Simulation summary

trigonal MgSnTeO6 (P-31c); r²SCAN; tellurium 5p occupation number per atom 1.2; band center ε_5p − E_VBM of occupied Te states -5.37 eV; oxygen 2p occupation number per atom 5.1; band center ε_2p − E_VBM of occupied O states -2.38 eV
Pd4BiAs (C2/c); r²SCAN; palladium 4d occupation number per atom 9.3; occupied Pd 4d band centre relative to EF -2.93 eV; bismuth 6s occupation number per atom 1.8; occupied Bi 6s band centre relative to EF -11.05 eV; bismuth 6p occupation number per atom 3.1; occupied Bi 6p band centre relative to EF -3.73 eV
orthorhombic chromium tantalum telluride CrTa4Te4 (Pbam); r2SCAN+rVV10; tellurium 5p occupation number per atom 4.3; occupied Te 5p band centre relative to EF -3.26 eV
tetragonal Zr5Ga2Al intermetallic (I4/mcm); r²SCAN; aluminum 3p occupation number per atom 2.5; occupied Al 3p band centre relative to EF -1.70 eV
Ru4Rh7Pt (P-1); r²SCAN; ruthenium 4d occupation number per atom 7.1; occupied Ru 4d band centre relative to EF -3.10 eV; rhodium 4d occupation number per atom 8.1; occupied Rh 4d band centre relative to EF -3.21 eV; platinum 5d occupation number per atom 8.8; occupied Pt 5d band centre relative to EF -4.05 eV
triclinic C17H15NO4 (P-1); r2SCAN+rVV10; carbon 2p occupation number per atom 2.7; band center ε_2p − E_VBM of occupied C states -5.38 eV; hydrogen 1s occupation number per atom 0.7; band center ε_1s − E_VBM of occupied H states -5.90 eV; oxygen 2p occupation number per atom 4.5; band center ε_2p − E_VBM of occupied O states -4.53 eV
orthorhombic Cs3CuSn4 intermetallic (Pmmn); r²SCAN; tin 5p occupation number per atom 2.9; band center ε_5p − E_VBM of occupied Sn states -1.43 eV
tetragonal Fr2NbAt6 (I4/mmm); r2SCAN+rVV10; niobium 4d occupation number per atom 3.9; band center ε_4d − E_VBM of occupied Nb states -2.72 eV; astatine 6p occupation number per atom 5.3; band center ε_6p − E_VBM of occupied At states -2.20 eV